Q: What does HSE06 give for Cs2AgZnF6 in I4/mmm?
A: The calculated E_g is 1.35 eV.

Q: What does r2SCAN give for Pt2TiIn in Pmmn?
A: The V_zz(Ti) is -0.85 ×10²¹ V/m², the quadrupole asymmetry parameter for titanium is 0.26, the magnitude of C_Q(Ti) is 5.06 MHz, the frequency of the uppermost Ti NQR line is 1.08 MHz, the V_zz(In) is -3.53 ×10²¹ V/m² and the quadrupole asymmetry parameter for indium is 0.37.

Task: estimate the r2SCAN+U result for PbFe3(PO4)(SO4)(OH)6 in R3m.
Answer: C11 150 GPa, C12 43.2 GPa, C13 41.6 GPa, C33 109 GPa, C44 44.4 GPa and C14 -1.4 GPa

Q: What does r2SCAN+U give for SrNi2(PO4)2 in R-3?
A: The VB1–VB2 splitting in the spin channel of the VBM is 0.00 eV.

Q: What does r2SCAN+rVV10 give for CsGeSb in P3m1?
A: The m_e* is 0.34 m_e.

Q: What does r2SCAN+rVV10 give for Rb8As2Se in Immm?
A: The mean atomic volume is 38.3 Å3/atom.

Q: What does r2SCAN give for Zr5FeRu4 in P4/mmm?
A: The ρλ along the worst axis is 42.8 ×10⁻¹⁶ Ω m².

Task: estimate the r2SCAN+rVV10 result for Y6BiAs3P2 in C2/m.
Answer: volume-normalised absorption cross-section of a small spherical particle in water over 400–700 nm 12 μm²/μm³ and volume-normalised absorption cross-section of a small spherical particle in water over 700–1350 nm 4.5 μm²/μm³

Task: estimate the r2SCAN+U result for Tl2CrSnF6 in Pmmn.
Answer: mean atomic volume 18.6 Å3/atom

Q: What does r2SCAN+rVV10 give for Bi2ZrS5 in Cmcm?
A: The energy separation between the two highest valence bands is 0.34 eV.

Task: estimate the r2SCAN result for Ti3AuN in Pm-3m.
Answer: total DOS at the Fermi energy calculated with SOC 0.81 per eV per atom

Task: estimate the r2SCAN result for ScTaRh6 in Fm-3m.
Answer: ⟨q_Bader⟩(Sc) 1.61 e, ⟨q_Bader⟩(Ta) 1.53 e and ⟨q_Bader⟩(Rh) -0.52 e

Q: What does r2SCAN+U give for FeV2O6 in C2/m?
A: The K_0 is 55 GPa.

Q: What does r2SCAN+U give for LaCr2AmO6 in Pmc21?
A: The Cr spin moment magnitude (with SOC) is 2.35 μ_B, the Am spin moment magnitude (with SOC) is 5.27 μ_B and the total spin magnetic moment with spin-orbit coupling is 5.83 μB per formula unit.

Q: What does r2SCAN+U+rVV10 give for MnZrBr6 in P-31c?
A: The ⟨q_Bader⟩(Mn) is 1.35 e, the ⟨q_Bader⟩(Zr) is 2.28 e and the ⟨q_Bader⟩(Br) is -0.61 e.

Q: What does r2SCAN give for Ca2Zn2Ga in C2/c?
A: The mean atomic volume is 22.2 Å3/atom.

Task: estimate the r2SCAN+rVV10 result for Ti2AsTe6 in C2/m.
Answer: imaginary dielectric function ε_2 (interband only) at 3 eV 16 and imaginary dielectric function ε_2 (interband only) at 5 eV 5.0

Task: estimate the r2SCAN+rVV10 result for K2SrNpBr8 in P2/m.
Answer: net magnetic moment μ 0.25 μ_B/atom

Task: estimate the r2SCAN result for CrMnAl2 in P4mm.
Answer: Cr 3d partial density of states at the Fermi level per eV per Cr atom 0.91, Mn 3d partial density of states at the Fermi level per eV per Mn atom 0.60 and Al 3p partial density of states at the Fermi level per eV per Al atom 0.15

Task: estimate the r2SCAN+rVV10 result for RbAuInCl6 in C2.
Answer: Au spin moment magnitude (with SOC) 0.45 μ_B

Task: estimate the r2SCAN result for Pd5Cu2In in I4/mmm.
Answer: imaginary dielectric function ε_2 (interband only) at 3 eV 9.9 and imaginary dielectric function ε_2 (interband only) at 5 eV 5.5

Q: What does r2SCAN give for Y2PoO2 in I4/mmm?
A: The energy separation between the two highest valence bands is 1.75 eV.

Q: What does r2SCAN+rVV10 give for Ba6Bi2AsP in P2_1/c?
A: The electron effective mass along the b axis is 0.21 m_e, the effective mass of electrons at an angle of 4° to the crystallographic a axis is 0.22 m_e and the effective electron mass at 4° to the ab-plane normal is 0.27 m_e.

Q: What does r2SCAN give for AuGe13Si17P in Pm?
A: The C11 is 143 GPa, the C12 is 54.4 GPa, the C13 is 59.3 GPa, the C22 is 170 GPa, the C23 is 29.6 GPa and the C33 is 167 GPa.

Task: estimate the r2SCAN result for AgGa5S8 in P-42m.
Answer: energy separation between the two highest valence bands 0.00 eV

Q: What does r2SCAN give for FeAgZn in P4/nmm?
A: The maximum local spin magnetic moment μ_spin within a sphere is 2.76 μ_B.

Task: estimate the r2SCAN result for Ra2Os7O18 in P-1.
Answer: formation energy -1.45 eV/atom

Task: estimate the r2SCAN result for Sr3SnTe4 in P4/mmm.
Answer: non-SOC r2SCAN band gap 1.00 eV

Q: What does r2SCAN give for HfZrPd2Cu2In2 in P-4m2?
A: The unscreened Drude ħω_p is 4.02 eV, the lowest plasmon energy is 13.31 eV, the plasmonic quality factor −ε_1/ε_2 at 633 nm is 0.07, the solar energy absorption of an opaque layer is 49 %, the fraction of daylight transmitted by a 10-nm-thick film is 37 % and the energy width ΔE of the hyperbolic window is 0.00 eV.

Task: estimate the r2SCAN result for Y4GaSbN in Cmcm.
Answer: total spin magnetic moment with spin-orbit coupling 0.52 μB per formula unit

Task: estimate the r2SCAN result for C15b MgCu4Sn.
Answer: V_zz(Mg) 0.00 ×10²¹ V/m², V_zz(Cu) -6.83 ×10²¹ V/m², quadrupole asymmetry parameter for copper 0.00, magnitude of C_Q(Cu) 36.3 MHz, frequency of the uppermost Cu NQR line 18.2 MHz and V_zz(Sn) 0.00 ×10²¹ V/m²

Q: What does r2SCAN+rVV10 give for CuBr2·4H2O in P2_1/c?
A: The modulus of rigidity is 10.2 GPa, the Young's modulus is 26.6 GPa, the negative ratio of transverse to axial strain is 0.30, the calculated density is 2.95 g/cm³, the bulk modulus (K) is 22.1 GPa and the Ranganathan–Ostoja-Starzewski anisotropy index is 0.57.